Computed values

formula	system	functional	remark	result
organosilicate glass (SiCOH) with CH3/Si = 2/3 (Si₂₇C₁₈O₄₅H₅₄ model)	reaction Si-O + H2 → Si-H + H-O of one molecule with one Si-O bond, scissile bond of 1.63 Å chosen to give a low-energy transition structure, attacked Si center bearing 3 O and 1 C, departing O 2-fold coordinated by Si with a bond angle of 134°	r2SCAN on r2SCAN+rVV10 geometries	the same calculation in r2SCAN+rVV10 missed its lab check on reaction energies; the glass is a bond-switching model	reaction energy relative to the gas-phase molecule and the pristine glass (negative = exothermic) 1.30 eV
otherwise H-covered Si(001)-2×1 with rebonded SB steps	reaction AsH2C(CH3)3(g) → AsHC(CH3)3* + H* (dissociative adsorption) at the two atoms of the upper terrace's last dimer (bare Si and bare Si), 4.73 nm² cell	r2SCAN+rVV10	not checked against measurements	ΔE_ads before reaction (negative if bound) -1.18 eV; energy of reaction, from isolated reactants to product -2.59 eV